Computed values

[HSE06] wurtzite GaN [P63mc], Mo on Ga's site, charge +2, spin 1/2, about Cs symmetry: net spin on all the Ga atoms = 0.09 electrons, net spin on all the Mo atoms = 0.76 electrons, net spin on all the N atoms = 0.16 electrons